DFT results

1. AlGeTe in R-3m, #166: r²SCAN+rVV10 G 21 GPa, modulus of elasticity in tension 52 GPa
2. Lu2MoO5 in P4/m, #83: r²SCAN G 68 GPa, modulus of elasticity in tension 181 GPa
3. Th2SbON in I-4m2: r²SCAN+rVV10 G 52 GPa, modulus of elasticity in tension 134 GPa
4. Sb2SnTeZn2 in P3m1, #156: r²SCAN+rVV10 G 24 GPa, modulus of elasticity in tension 63 GPa
5. Sr3Co2Ni4P6 in Immm: r²SCAN G 39 GPa, modulus of elasticity in tension 102 GPa
6. Ag3VO4 (silver orthovanadate) in P21212, #18: r²SCAN G 10 GPa, modulus of elasticity in tension 28 GPa
7. FeNbTe2 in P3m1: r²SCAN+rVV10 G 19 GPa, modulus of elasticity in tension 49 GPa
8. Co2Ge2PdPt in P21/m, #11: r²SCAN G 54 GPa, modulus of elasticity in tension 147 GPa
9. Ni2O4Zn in I41/amd, #141: r²SCAN+U G 69 GPa, modulus of elasticity in tension 184 GPa
10. Fe2I3Te in Cm, #8: r²SCAN+U+rVV10 G 9 GPa, modulus of elasticity in tension 24 GPa
11. VN in P63/mmc: r²SCAN G 228.3 GPa, modulus of elasticity in tension 536 GPa [observed: VN (NaCl type, Fm-3m): shear modulus = 142 GPa, Young's modulus = 357 GPa]
12. HNi3Sc in P63/mmc, #194: r²SCAN G 72 GPa, modulus of elasticity in tension 188 GPa